Within r2SCAN, hexagonal niobium manganese silicide Nb2MnSi3 in P63/mmc is found to have a shear modulus of 130 GPa, a Young's modulus of 324 GPa, a Poisson ratio of 0.24, a density of 6.72 g/cm³, a hydrostatic bulk modulus of 211 GPa and a universal anisotropy index of 0.11.
rhombohedral gallium chromium hafnium selenide GaCr3HfSe8 in R3m was studied in r2SCAN, where its shear modulus equals 31.4 GPa, its Young's modulus equals 79.4 GPa, its Poisson ratio equals 0.26, its density equals 5.86 g/cm³, its hydrostatic bulk modulus equals 56.2 GPa and its universal anisotropy index equals 0.25.
rhombohedral Zr-Rh compound Zr3Rh4 in R-3 was studied in r2SCAN, where its shear modulus equals 22.5 GPa, its Young's modulus equals 64.8 GPa, its Poisson ratio equals 0.44, its density equals 9.55 g/cm³, its hydrostatic bulk modulus equals 181 GPa and its universal anisotropy index equals 14.
Within r²SCAN+rVV10, Ba8Bi4O3 in I4/mmm is found to have a shear modulus of 15.4 GPa, a Young's modulus of 40.3 GPa, a Poisson ratio of 0.31, a density of 6.27 g/cm³, a hydrostatic bulk modulus of 33.8 GPa and a universal anisotropy index of 0.94.